Simulation summary

vdW-DF-cx run on cubic Ir4ZrMg3 (Im-3m), neutral antisite iridium on the zirconium sublattice, 32-atom cell finished: D(E) averaged from about 0.4 eV below to about 0.4 eV above EF = 0.486 states/eV per atom
MS-B86bl run on Ca2RuPt3Si4 (P-4m2), neutral Pt-on-Si antisite (site 2 of 3), 30-atom cell finished: D(E) averaged from about 0.4 eV below to about 0.4 eV above EF = 0.389 states/eV per atom
optB88-vdW run on RhAl5 (I4/mcm), Ag substituting for Rh, 25% Ag finished: D(E) averaged from about 0.4 eV below to about 0.4 eV above EF = 0.291 states/eV per atom
rMS-RPBEl run on HfRuNiZn (Pmmm), Ti substituting for Hf, 25% Ti finished: D(E) averaged from about 0.4 eV below to about 0.4 eV above EF = 0.272 states/eV per atom
HISS run on rhombohedral Ag3BaTe3 (R-3) finished: D(E) averaged from about 0.4 eV below to about 0.4 eV above EF = 0.509 states/eV per atom
r2SCAN meta-GGA run on hexagonal Zn6Pt4La (P-6m2), gold dopant on a zinc site (11-fold site), 1 in 18 finished: D(E) averaged from about 0.4 eV below to about 0.4 eV above EF = 0.348 states/eV per atom
DFT (PBEsol) run on orthorhombic BiPd3 (Pmma) finished: D(E) averaged from about 0.4 eV below to about 0.4 eV above EF = 0.531 states/eV per atom
r2SCAN meta-GGA run on hexagonal AlHf4C3 (P63/mmc) finished: D(E) averaged from about 0.4 eV below to about 0.4 eV above EF = 0.195 states/eV per atom
r2SCAN meta-GGA run on tetragonal SnCoLa5 (P4/mmm), neutral antisite cobalt on the tin sublattice, 28-atom cell finished: D(E) averaged from about 0.4 eV below to about 0.4 eV above EF = 1.188 states/eV per atom
DFT (PBEsol) run on monoclinic Au (C2/m), (100) slab, 8.9 Å film finished: D(E) averaged from about 0.4 eV below to about 0.4 eV above EF = 0.314 states/eV per atom
r2SCAN+rVV10 run on tetragonal Pd9MnTi2 (P4/mmm), magnesium dopant on a manganese site, 1 in 4 finished: D(E) averaged from about 0.4 eV below to about 0.4 eV above EF = 0.534 states/eV per atom, spin polarisation in the vicinity of the Fermi level = 3.94 %, total magnetization of the cell = 13.07 μ_B, highest spin magnetic moment among all atomic sites = 4.291 μ_B
MN15-L run on monoclinic Y4SbBi3 (P2/c) (remark: doubtful) finished: D(E) averaged from about 0.4 eV below to about 0.4 eV above EF = 0.148 states/eV per atom